Computed values

Crystal; Symmetry; Case; Theory; Remark; Result
Nb₂Mo₂S₇Se; Pm, No. 6; bromine-for-sulfur substitution (Br_S) (site 2 of 7), 1 of 14 replaced; r²SCAN+D3(BJ); -; mean density of states in a window of roughly ±0.4 eV centred on EF 0.416 states/eV per atom
La₁₃Zn₂; P1̄, No. 2; neutral lanthanum self-interstitial (Laᵢ), simulation box of 30 atoms; r²SCAN+D4; -; mean density of states in a window of roughly ±0.4 eV centred on EF 1.232 states/eV per atom
ScRhCu₄; F4̄3m, No. 216; -; HSE06; -; mean density of states in a window of roughly ±0.4 eV centred on EF 0.486 states/eV per atom
Cu₂Al₃; P3̄m1, No. 164; lithium-for-copper substitution (Li_Cu), 1 of 12 replaced; HSE06; -; mean density of states in a window of roughly ±0.4 eV centred on EF 0.206 states/eV per atom
Ca₄In₃; R3̄, No. 148; neutral calcium vacancy (V_Ca) (next to 8 Ca and 6 In), simulation box of 28 atoms; BLYP; -; mean density of states in a window of roughly ±0.4 eV centred on EF 0.591 states/eV per atom
SnSi₃; P3m1, No. 156; germanium-for-silicon substitution (Ge_Si) (site 3 of 9), 1 of 27 replaced; r2SCAN; -; mean density of states in a window of roughly ±0.4 eV centred on EF 0.098 states/eV per atom
YSc₃Cu₄; P4/mmm, No. 123; -; PBEsol; -; mean density of states in a window of roughly ±0.4 eV centred on EF 0.815 states/eV per atom
ZrPt₆Zn₅; C2/m, No. 12; neutral zinc vacancy (V_Zn) (site 2 of 3), simulation box of 36 atoms; BEEF-vdW; -; mean density of states in a window of roughly ±0.4 eV centred on EF 0.269 states/eV per atom
MoPd₃; I4/mmm, No. 139; neutral molybdenum on the palladium site (Mo_Pd) (site 2 of 2), simulation box of 36 atoms; PBEsol; -; mean density of states in a window of roughly ±0.4 eV centred on EF 0.833 states/eV per atom
B2 PdCu; Pm3̄m, No. 221; tantalum-for-palladium substitution (Ta_Pd), 1 of 16 replaced; r2SCAN; doubtful: the average over energy may be far from the value at the Fermi level itself, and can even change the other way; mean density of states in a window of roughly ±0.4 eV centred on EF 0.414 states/eV per atom
Fe₂CoNi₃; Cmmm, No. 65; neutral carbon interstitial defect (Cᵢ), simulation box of 36 atoms; HSE03; -; "mean density of states in a window of roughly ±0.4 eV centred on EF 0.310 states/eV per atom; degree of spin polarisation around EF -22.51 %; total spin magnetic moment of the cell 60.74 μ_B; largest on-site spin moment 3.342 μ_B"
Ti9In3O2; P-3m1; neutral O vacancy, 28-atom cell; PBEsol; -; mean density of states in a window of roughly ±0.4 eV centred on EF 1.110 states/eV per atom
CoGa₂Al₆; P31m, No. 157; -; PBEsol; -; mean density of states in a window of roughly ±0.4 eV centred on EF 0.287 states/eV per atom
C54 TiSi₂; Fddd, No. 70; cadmium-for-titanium substitution (Cd_Ti), 1 of 12 replaced; r²SCAN+SOC; -; mean density of states in a window of roughly ±0.4 eV centred on EF 0.343 states/eV per atom
Zr₆AuAg; I4/mmm, No. 139; -; HSE06; -; mean density of states in a window of roughly ±0.4 eV centred on EF 0.672 states/eV per atom
TaVMoRu; P4mm, No. 99; rhenium-for-molybdenum substitution (Re_Mo), 1 of 8 replaced; PBEsol; -; mean density of states in a window of roughly ±0.4 eV centred on EF 0.623 states/eV per atom
Nb3Au; Pm-3n; Ir substituting for Nb, 1 in 24; r2SCAN; -; mean density of states in a window of roughly ±0.4 eV centred on EF 1.052 states/eV per atom
CaIn₂SnTe₄; P2/m, No. 10; lead-for-indium substitution (Pb_In) (site 2 of 2), 1 of 8 replaced; r2SCAN; -; mean density of states in a window of roughly ±0.4 eV centred on EF 0.385 states/eV per atom
Y₃Sc₂; R3̄m, No. 166; neutral yttrium on the scandium site (Y_Sc), simulation box of 35 atoms; HSE06; -; mean density of states in a window of roughly ±0.4 eV centred on EF 1.303 states/eV per atom
Fe5PtPd2Ni2; P4mm; -; HSE06; -; "mean density of states in a window of roughly ±0.4 eV centred on EF 0.431 states/eV per atom; degree of spin polarisation around EF -50.66 %; largest on-site spin moment 3.511 μ_B"
CaTi₄O₈; R3̄m, No. 166; neutral oxygen vacancy (V_O) (site 2 of 2), simulation box of 26 atoms; PBEsol; -; mean density of states in a window of roughly ±0.4 eV centred on EF 0.479 states/eV per atom
BaY₂S₃; P3̄m1, No. 164; tantalum-for-yttrium substitution (Ta_Y), 1 of 8 replaced; PBEsol; -; mean density of states in a window of roughly ±0.4 eV centred on EF 0.390 states/eV per atom
Ti₄Ga₅Sn; P4/m, No. 83; mercury-for-gallium substitution (Hg_Ga) (next to 5 Ga, 1 Sn and 6 Ti), 1 of 15 replaced; HSE06; -; mean density of states in a window of roughly ±0.4 eV centred on EF 0.374 states/eV per atom
Ru₂Rh₉Pt; P4/mmm, No. 123; -; vdW-DF2; -; mean density of states in a window of roughly ±0.4 eV centred on EF 1.267 states/eV per atom